When GaO₆Y₃ (Cmc2₁, No. 36) (at 10 GPa) is calculated with r2SCAN meta-GGA, the median optical transition energy is 10.16 eV.
When AlAuSc (P6̄2m, No. 189) (on the lattice of ScAuIn) is calculated with r2SCAN meta-GGA, the mean nearest-neighbour (NN) spacing is 2.828 angstrom and the avg. NN distance at the Al site (10 neighbors) is 3.038 angstrom.
We ran r2SCAN meta-GGA on AcAgBi₂Li₂ (P3̄m1, No. 164) (on the lattice of NaLi2AcBi2) and found that its calculated lowest direct bandgap is 0.660 eV.
We ran HSE06 hybrid DFT on LaYNi4Ga2 (P-6m2) and found that its calculated band gap is 0.00 eV.